{"formula": "interstitial B in the subsurface region of the Ni-terminated δ-Ni2Si (100) surface", "case": "b < a < c setting, B coverage 1.9 nm⁻², lowest-energy site ≤ 2.15 Å deep", "xc": "r2SCAN+rVV10 on rescaled rev-vdW-DF2 geometries", "remark": "the same calculation in rev-vdW-DF2 missed its lab check on pure metals", "energy relative to adsorbed B [eV]": -0.54}